When holes in BaMgTe2O7 [Ama2] is calculated with r2SCAN with spin–orbit coupling, the thermopower S with 1e+18 carriers/cm³ at 600 K is 714 μV K⁻¹, the thermopower S with 1e+19 carriers/cm³ at 600 K is 515 μV K⁻¹, the thermopower S with 1e+20 carriers/cm³ at 600 K is 317 μV K⁻¹ and the thermopower S with 1e+21 carriers/cm³ at 600 K is 123 μV K⁻¹.

We ran r²SCAN on Ti2Sn3O10 [Cmm2] and found that its volume per atom is 11 A^3/atom.

When MgSiO3 (enstatite, Pbca) is measured, the thermal conductivity is 4.5 W/(m K) (298 K, average of literature measurements, mostly 20-35 C). We ran r²SCAN on magnesium metasilicate [Pbcn] (temperature: 300 K) and found that its lattice thermal conductivity κL is 5.1 W/m·K, its lattice thermal conductivity without isotope scattering is 5.2 W/m·K, its phonon thermal conductivity for a grain size of 100 nm is 4.3 W/m·K, its phonon thermal diffusivity Dph is 2.0 mm²/s, its constant-volume heat capacity is 2.50 MJ/(m³ K) and its mode-heat-capacity-weighted average anharmonic linewidth as a percentage of frequency is 1.7.

We ran r²SCAN on LaNb7O19 [P321] and found that its no is 2.407 and its refractive index nc (E ∥ c) is 2.441.

We ran r2SCAN+rVV10 on Ba3As2O [Pbam] (temperature: 300 K) and found that its frequency ω at which the normalized cumulative κL reaches 50% is 43 1/cm and its frequency ω at which the normalized cumulative κL reaches 90% is 329 1/cm.

When ordered Mg0.2Cd0.8O [I-4] is calculated with r²SCAN, the elastic stiffness C16 is 13.5 GPa.

We ran r²SCAN on YNi4P2 [P42/mnm] and found that its energy of the highest-frequency phonon mode is 48 meV.

When RbFe2S3 [Cmcm] is calculated with r²SCAN, the one-dimensional rms displacement of Rb atoms at 0 K is 0.060 Å, the one-dimensional rms displacement of Fe atoms at 0 K is 0.048 Å and the one-dimensional rms displacement of S atoms at 0 K is 0.059 Å.